DFT results

Within PBEsol+D3(BJ), Ge4SnSiN8 [No. 6] (remark: doubtful) is found to have a hole effective mass (harmonic mean over directions) of 5.665 m_0.

AlInO3 [No. 12] was studied in PBE+D3(BJ), where its formation energy from the elements equals -2.29 eV atom⁻¹.

Within DFT (PBEsol), a (101)-oriented surface of HfO2 [No. 137] (11.7 Å thin film) is found to have an ionization potential (IP) of 6.83 eV.

An atomically thin sheet of MoWTe4 [No. 51] (thickness 1 layer) was studied in rev-vdW-DF2, where its formation energy from the elements equals -0.07 eV atom⁻¹.

An atomically thin sheet of H2NiO2 [No. 164] (thickness 1 layer) was studied in r2SCAN+rVV10, where its magnetic moment per atom equals 0.40 μB per atom.

An atomically thin sheet of Zr2S2TeSe was studied in r2SCAN meta-GGA, where its average nearest-neighbor distance ⟨dNN⟩ equals 2.647 Å, its separation of the outermost nuclei along the surface normal equals 3.810 Å, its cell parameter a equals 7.592 Å, its b-axis length equals 13.14 Å, its average distance between Se and its 3 nearest neighbours equals 2.697 Å and its average distance between Te and its 3 nearest neighbours equals 2.903 Å.

A (010)-oriented surface of LiSbSe2 [No. 8] (11.4 Å thin film) was studied in HSE06@PBE, where its computed energy band gap equals 1.12 eV.

A Ga-for-Cd substitution (Ga_Cd) (site 1 of 3) in ZnCd3Se4 [No. 156] (1 of 12 replaced) was studied in PET-OMat-S (machine-learned potential), where its substitutional energy equals 0.50 eV.